First-principles data

Q: What does r2SCAN give for the La-Y-Co compound LaYCo [Immm] (under uniaxial strain of -0.8% in the [100] direction)?
A: The lowest q = 0 optical phonon frequency ν_opt (minus sign if imaginary) is 56.07 cm^-1.

Experimentally, Lu2Si2O7 (C2/m) has a refractive index of 1.74 (Ce-doped).
Task: estimate the PBEsol result for C-type lutetium pyrosilicate (P = 4 GPa).
Answer: lowest q = 0 optical phonon frequency ν_opt (minus sign if imaginary) 88.14 cm^-1, ⟨ε∞⟩ 3.343 and polarization-averaged long-wavelength refractive index 1.828

Task: estimate the PET-OMat-S (machine-learned potential) result for Cd2HgZnS4 (cadmium mercury zinc sulfide) [R3m] (under uniaxial strain of +3% in the [1-100] direction).
Answer: lowest q = 0 optical phonon frequency ν_opt (minus sign if imaginary) 26.59 cm^-1

Task: estimate the PBEsol result for ZnIn6SiN8 [P-42m].
Answer: lowest q = 0 optical phonon frequency ν_opt (minus sign if imaginary) 89.09 cm^-1